With DFT (r2SCAN), we obtain for a neutral Na vacancy (site 1 of 2) in Na3GaF6 (R-3) (30-atom cell) a M_tot per cell of 1 μ_B and a largest single-site spin moment (m_max) of 0.114 μ_B.
Calculations on a Cr_Ga center in 3R-AgGaO2 (14.3% Cr) with AM05+U yield a M_tot per cell of 3 μ_B and a largest single-site spin moment (m_max) of 3.039 μ_B.